Calculated properties

rev-vdW-DF2 predicts that the band of the Si-O stretch of OH bonded to Si (mixed with the bend of OH bonded to Si; motion of the slab's own bonds; the lower in wavenumber of 2 such; 3 modes per cell) at the reacting site before the step Al-O-H* + HfCl4 → Al-O-HfCl3* + HCl (earlier: AlMe3 monomer binds at O-H and loses Me as CH4, then H2O replaces the grafted group's Me with OH, releasing CH4 (twice)) on α-cristobalite SiO2(101) with 4.9 single silanols per nm² (1.6 nm² cell) has an average interatomic distance in the bonds that stretch of 1.646 Å.